DFT results

With revTPSS, we obtain for VCuCl2F (space group C2/m) (at 6 GPa) a largest single-site spin moment (m_max) of 2.440 μB.
With SevenNet-0 (machine-learned potential), we obtain for Sr2FeTaO6 (space group P4/mmm) a C44 of 70.51 GPa, a Poisson's ratio νH in the Hill approximation of 0.264, a polycrystalline longitudinal sound velocity of 6.318 km/s, a vt (polycrystal) of 3.579 km/s and an elastic Debye temperature θD of 502.8 K.
Calculations on ZrW2MoN4 (space group P3m1) (ε_[11-20] = +1%, uniaxial) with LAK yield a DOS within ~0.2 eV of EF of 0.353 states/eV per atom.
With DFT (LDA), we obtain for Cd3TeS2 (space group Cmc21) (ε_[100] = +1.2%, uniaxial) a ΔE vs. the undeformed cell of 0.584 meV/atom and a stress along the uniaxial loading direction (positive for tension) of 0.573 GPa.
Calculations on TaRu3 (space group Pm-3m) with MACE-MPA-0 (machine-learned potential) yield a polycrystalline longitudinal sound velocity of 5.580 km/s, a vt (polycrystal) of 2.966 km/s and an elastic Debye temperature θD of 399.8 K.
With HSE06@PBE, we obtain for Al2PAs (space group P-4m2) a computed electronic band gap of 1.91 eV.
Calculations on CuTaO3 (space group R-3c) with DFT-PBE yield an isotropic shear modulus μ (Hill approximation) of 62.33 GPa, an E_VRH of 170.1 GPa, a frequency of the highest optical mode at Γ in the computed cell of 813.1 cm⁻¹, a Poisson's ratio νH in the Hill approximation of 0.364, a polycrystalline longitudinal sound velocity of 5.823 km/s and a vt (polycrystal) of 2.693 km/s.
Calculations on Ge (at a pressure of 8 GPa) with Tersoff (force field) yield an isotropic shear modulus μ (Hill approximation) of 63.16 GPa, an E_VRH of 158.8 GPa, a C11 of 175.0 GPa, a C12 of 75.85 GPa and a C44 of 74.26 GPa. When Ge (Fd-3m) at ambient pressure is measured, the shear modulus is 54.8 GPa and the Young's modulus is 129 GPa. When Ge (cubic, Fd-3m) at ambient pressure is measured, the C11 is 129 GPa (single crystal, 298 K) and the C12 is 48 GPa (single crystal, 298 K). When Ge (diamond, Fd-3m) at ambient pressure is measured, the C44 is 68 GPa (300 K).